First-principles data

| Crystal | Space group | System | Theory | Remark | Result |
|---|---|---|---|---|---|
| CN | Pnnm | -3% biaxial strain in the (010) plane | PBEsol | - | strain energy per atom 37.50 meV atom⁻¹; average in-plane stress (σ_xx + σ_yy)/2 (tensile > 0) -33.44 GPa |
| CuAl3P2Se2 | P-4m2 | - | r2SCAN | - | hole effective mass m_h* harmonically averaged over directions 0.669 m_e |
| AlInMgTe4 | I-4 | - | r2SCAN | without LO-TO splitting | highest optical phonon frequency at Γ 313 cm⁻¹ |
| Ge2P3N | P2_1 | - | PBEsol | - | density ρ 4.350 g cm⁻³; mean nearest-neighbour (NN) spacing 1.950 Å; lattice parameter a 5.355 Å; b-axis lattice constant 6.197 Å; lattice constant c 5.802 Å; interaxial angle β in the conventional cell 90.59 degrees |
| Ir3RuSc4 | Im-3m | - | revTPSS | - | calculated energy band gap 0.0 eV |
| SnCuRhMg | F-43m | - | r2SCAN+rVV10 | - | formation energy per atom -0.3 eV/atom |
| ThCr2Si2-type Ni2LaAs2 | - | +1.5% biaxial strain in the (001) plane | WC | - | near-Fermi-level density of states (DOS, window half-width ≈ 0.2 eV) 0.458 states/eV per atom |
| rhombohedral BTO | - | +1.6% biaxial strain in the (0001) plane | r2SCAN | - | strain energy per atom 6.370 meV atom⁻¹; average in-plane stress (σ_xx + σ_yy)/2 (tensile > 0) 4.706 GPa |
| Ag2PdLiZr8 | I4/mmm | +3% shear strain between [100] and [001] | OFR2 | - | calculated energy band gap 0.0 eV |
| Rh4Ti2SiGe | Cmmm | -0.75% biaxial strain in the (001) plane | HSE06 | without LO-TO splitting | highest optical phonon frequency at Γ 369 cm⁻¹ |
| Nb4Ti4Se3S | I4mm | - | vdW-DF-cx | doubtful: it includes the strain energy of another functional's geometry | formation energy per atom -0.8 eV/atom |
| ZnGa2SeS3 | Cm | - | HISS+SOC | - | v_L (polycrystal) 4.782 km s⁻¹; isotropic aggregate V_S 2.771 km s⁻¹; elastic-constant Debye temperature T_D 329.5 K |